Simulation summary

When CaF6MoNa (P-31c) is calculated with r2SCAN+U, the nearest neighbours (Mo–F) is 2.07 Å, the nearest neighbours (Ca–F) is 2.26 Å and the nearest neighbours (Na–F) is 2.34 Å.
When AlRhSi2Sr (I-4m2) is calculated with r²SCAN, the interband ε2 (3 eV) is 13 and the interband ε2 (5 eV) is 9.4.
When CuLaPdSn2 (P2_1/m) is calculated with r²SCAN, the states at the Fermi level is 0.43 per eV per atom.
We ran r²SCAN on NiRh2Sn4 (C2/m) and found that its formation energy is -0.29 eV per atom.
When Ba2Cs2S6U (C2/m) is calculated with r2SCAN+rVV10, the quadrupole coupling size (Ba) is 46.5 MHz, the highest NQR line (Ba) is 23.7 MHz, the field gradient Vzz (U) is 4.51 ×10²¹ V/m² and the field gradient's asymmetry (U) is 0.01.
We ran r2SCAN+rVV10 on Br4CuKTl (P2_1/m) and found that its energy above hull is 34 meV/atom, its cohesive energy is 2.89 eV/atom, its density is 4.87 g/cm³ and its formation energy with spin-orbit coupling is -0.961 eV/atom.
When Li5S8Zr3 (R-3m) is calculated with r²SCAN, the plasma frequency is 2.35 eV, the rms Fermi velocity is 3.67 ×10⁵ m/s, the resistivity times mean free path is 34.3 ×10⁻¹⁶ Ω m², the lowest plasma frequency is 1.67 eV, the highest plasma frequency is 2.62 eV and the resistivity times mean free path along best axis is 28.6 ×10⁻¹⁶ Ω m².
We ran r²SCAN on Au4MgSn2Sr (R-3m) and found that its width of hyperbolic range is 0.00 eV and its mean interband ε2 from 800 to 2500 nm is 55.
When F5LiTi (C2/c) is calculated with r²SCAN, the mean Bader basin volume (Li) is 3.2 Å³, the mean Bader basin volume (Ti) is 6.5 Å³ and the mean Bader basin volume (F) is 16.2 Å³.
We ran r²SCAN on Co2TiY (P4/mmm) and found that its absorption of a small sphere in water (400 to 700 nm) is 11 μm²/μm³ and its absorption of a small sphere in water (700 to 1350 nm) is 4.5 μm²/μm³.
We ran r²SCAN on GaNi5Pt6 (Cmmm) and found that its electrons per atom (filled shells, Ni 3d) is 8.7, its band centre from the Fermi level (filled shells, Ni 3d) is -2.03 eV, its electrons per atom (filled shells, Pt 5d) is 9.0, its band centre from the Fermi level (filled shells, Pt 5d) is -3.72 eV, its electrons per atom (filled shells, Ga 4s) is 1.2 and its band centre from the Fermi level (filled shells, Ga 4s) is -7.69 eV.
When C16H17BrClNO2 (P-1) is calculated with r2SCAN+rVV10, the volume is 10.0 Å³ per atom.
When La6S5Sb (C2/m) is calculated with r2SCAN+rVV10, the unscreened plasma energy of free electrons is 3.60 eV, the least unscreened plasma energy over polarisations is 3.34 eV, the lowest plasmon is 1.93 eV, the width of clear window above plasmon is 0.00 eV, the sunlight absorbed by an opaque piece is 48 % and the daylight through a 10 nm film is 74 %.
When B4GdRe (Pbam) is calculated with r²SCAN, the field gradient Vzz (Gd) is -6.79 ×10²¹ V/m², the field gradient's asymmetry (Gd) is 0.82, the quadrupole coupling size (Gd) is 209 MHz, the highest NQR line (Gd) is 115 MHz, the field gradient Vzz (Re) is 8.89 ×10²¹ V/m² and the field gradient's asymmetry (Re) is 0.38.
We ran r2SCAN+U shifted to the HSE06 gap on Ac2CrMgO6 (P2_1/c) and found that its refractive index at 589 nm (along b) is 2.22, its refractive index at 589 nm (at 6° from a) is 2.23 and its refractive index at 589 nm (nearly perpendicular to the ab plane) is 2.36.
We ran r2SCAN+rVV10 on SrAl2Te2Se2 (Cccm) and found that its volume is 30.1 Å³ per atom.
We ran r²SCAN on AlMnRuV (F-43m) and found that its mean Bader basin volume (V) is 9.7 Å³, its mean Bader basin volume (Mn) is 13.8 Å³, its mean Bader basin volume (Ru) is 22.0 Å³ and its mean Bader basin volume (Al) is 6.2 Å³.
We ran HSE06 on AgF9Xe (I4/m) and found that its theoretical least direct gap is 3.61 eV, its theoretical band gap with spin-orbit coupling is 3.56 eV and its theoretical least direct gap with spin-orbit coupling is 3.56 eV.
When USe2Br (Cmcm) is calculated with HSE06, the theoretical band gap is 0.00 eV.
When CoTaY (P4/nmm) is calculated with r²SCAN, the mean Bader charge (Y) is 1.44 e, the mean Bader charge (Ta) is 0.58 e and the mean Bader charge (Co) is -2.02 e.
We ran r²SCAN on Cu2Pd5SbSr2 (P4/mbm) and found that its mean Bader charge (Sr) is 1.35 e, its mean Bader charge (Pd) is -0.53 e, its mean Bader charge (Cu) is -0.04 e and its mean Bader charge (Sb) is 0.04 e.
When As2BeK2Mg (Ibam) is calculated with r²SCAN, the distance to the next valence band is 0.00 eV.
When Ga9Rh2 (Pc) is calculated with r²SCAN, the reflectance (450 nm) is 63 %, the reflectance (550 nm) is 62 %, the reflectance (633 nm) is 61 % and the reflectance (650 nm) is 61 %.
When AlAu2Nb (P4/mmm) is calculated with r²SCAN, the volume is 16.7 Å³ per atom.